DFT results

compound, space group, functional, calculated smallest direct gap [eV]
MgCd2Zn3Se6, Cm, HSE06, 2.006